Calculated properties

Within r2SCAN, La5Zn4Ge (P4/mmm) is found to have a partial DOS of La 5d states at E_F per eV and La atom of 1.25, a partial DOS of La 4f states at E_F per eV and La atom of 0.14, a partial DOS of Zn 3d states at E_F per eV and Zn atom of 0.017, a partial DOS of Ge 4s states at E_F per eV and Ge atom of 0.033 and a partial DOS of Ge 4p states at E_F per eV and Ge atom of 0.54.